First-principles data

formula  space group  system  method  remark  defect formation energy [eV]
PdTe<sub>2</sub> (palladium ditelluride)  #205  neutral native Te interstitial, Te-rich limit, 24-atom supercell  PBE  doubtful  3.37
Bi<sub>2</sub>Te<sub>3</sub> (bismuth telluride)  #166  neutral Te vacancy (6-fold site), Bi-rich chemical potentials, 35 atoms per supercell, biaxial ε<sub>∥</sub> = -2.25% in (0001)  PBE+D3(BJ)  -  1.52